Simulation summary

threefold-coordinated Si atom bonded to two O and one Si near the interface of SiO2 on Si0.75Ge0.25(110) strained to the in-plane lattice constant of Si, 1.4 Å into the amorphous SiO2 from interface 1, total charge 0, reaction: Si• + HCl → Si-Cl + H
functional: HSE06
remark: one path at one site in one model; not checked against measurements
IS energy referenced to the separated reactants, neutral dangling bond and gas-phase HCl: 0.69 eV
energy at the top of the minimum-energy path relative to the unreacted neutral dangling bond and isolated HCl: 1.33 eV
E_FS relative to neutral DB + HCl(g): 0.65 eV
energy of the separated products relative to the separated reactants: 0.51 eV

O₂Si≡Si• centre near the SiO2/Si(110) interface, 1.4 Å into the amorphous SiO2 from interface 1, total charge 0, reaction: Si• + HCl → Si-Cl + H
functional: r²SCAN+rVV10
remark: one path at one site in one model; not checked against measurements
IS energy referenced to the separated reactants, neutral dangling bond and gas-phase HCl: 0.10 eV
energy at the top of the minimum-energy path relative to the unreacted neutral dangling bond and isolated HCl: 0.70 eV
E_FS relative to neutral DB + HCl(g): 0.07 eV
energy of the separated products relative to the separated reactants: 0.17 eV